Formula & Space group & Functional & Remark & E$_f$ [eV atom⁻¹] \\
\hline
rhombohedral MgCdSn$_2$O$_6$ & R3, no. 146 & PBE+D3 & doubtful: it includes the strain energy of another functional's geometry & -1.8 \\